Calculated properties

1. LuAlSi2O7 in C2: TASK calculated band gap 7.30 eV
2. In2GaPSb2 in P3m1: DFT-PBEsol (remark: without LO-TO splitting) highest zone-center phonon 309 cm⁻¹
3. Ag3Pt5 in Amm2: DFT-HSE06 volume 15.9 Å³ per atom
4. Mg2Al2S2Se3 in P-3m1: PET-OMat-S+D3(BJ) (machine-learned potential) bulk modulus 41 GPa